First-principles data

1. CdGeO6Zn3 (space group R3m, #160), on the lattice of CdZn3SnO6: GW (G0W0 from HSE06) calculated lowest direct bandgap 1.486 eV